| crystal | symmetry | method | remark | mixing enthalpy with respect to Cm Ge2BiSbTe5 and Cm Ge2BiSbSe5 [meV atom⁻¹] |
|---|---|---|---|---|
| monoclinic Ge2BiSbTe2Se3 | Cm | MACE-MPA-0 (machine-learned potential) | doubtful: the cell and its end members may not have kept one structure | 4.844 |
| monoclinic Ge2BiSbTeSe4 | Cm | PET-MAD-S 1.6 (machine-learned potential) | doubtful: the cell and its end members may not have kept one structure | 7.307 |